First-principles data

## wurtzite GaN with Gd on 33.3% of the cation sites, (0001) film at -3% biaxial strain, one quasi-random Ga32Gd16N48 cell
DFT (LDA) results
remark: not checked against measurements
longitudinal sound velocity v33^D: 6.15 km s⁻¹

## baddeleyite-type hafnium oxide, N atom occupying an O lattice site (N_O), O site with CN = 3, q = -1, defect conc. 1E20/cm3, excl. free-carrier scattering, a axis shortest and c longest
PBEsol (partly with r2SCAN force constants) + T-matrix and Boltzmann transport results
remark: the same calculation in r2SCAN missed its lab check on dopants that give free carriers; the defect's scattering is probably a little low; the host's anharmonic force constants fit less well than usual
lattice thermal conductivity κ_lat in the [100] direction at 300 K: 12.7 W m⁻¹ K⁻¹
lattice thermal conductivity along the b axis at 300 K: 14.6 W m⁻¹ K⁻¹
lattice thermal conductivity κL along c* at 300 K: 11.0 W m⁻¹ K⁻¹

## one Cl atom replacing one O atom in a-InGaZnO4, O site with d(O–Ga) = 1.83 Å and d(O–In) = 2.11, 2.18, 2.27 Å in the defect-free cell
HSE06 (relaxed in HSE06) results
remark: a learned potential made the glass; not checked against measurements; one site in one model; a lower form of another sort isn't counted
V_O filling energy per ½Cl2 (charge 0 vacant, +1 occupied, εF at the CBM, negative if energy is released): -0.68 eV
V_O filling energy per ½Cl2 (charge +2 vacant, +1 occupied, εF at the CBM, negative if energy is released): -1.36 eV

## surface reaction AlH3Cl_ads → AlH2Cl_ads + H_ads on single-crystal W(110)
rev-vdW-DF2 results
remark: this method missed its lab check
barrier height from the adsorbed reactant to the transition state: 0.05 eV

## 3C-silicon carbide, Sc atom occupying a C lattice site (Sc_C)
DFT-r2SCAN results
Q_Bader(Sc), q = +4: 1.54 e
Q_Bader(Sc), q = +3: 1.45 e
Q_Bader(Sc), q = +2: 1.35 e
Q_Bader(Sc), q = +1: 1.27 e

## reaction Mo((CH3)3CNH)(NH2)* → Mo((CH3)3CNH)(NH)* + H* on Mo/N-terminated β-Mo2N(001)
harmonic transition-state theory on RPBE//rev-vdW-DF2 results
log10(k_rev/s⁻¹) at 300 °C, per site at unit coverages: 1.8

## Re(0001) with 1.0×10¹⁴ F/cm² on its terrace, etch step *Re + *F → ReF(g) (the Re is an adatom, and takes F from the terrace), lateral cell area of 1.05 nm²
r2SCAN+rVV10 results
remark: not checked against measurements; a higher saddle may lie on the way
ΔE‡: 0.44 eV
activation energy of the reverse reaction, measured from the adsorbed products: 1.41 eV

## gaseous SnF3⁻, singlet, anion of: tin trifluoride
ωB97X-D3(BJ) results
net atomic charge of tin in the Hirshfeld scheme: 0.21 e
q_Hirshfeld per F atom: -0.40 e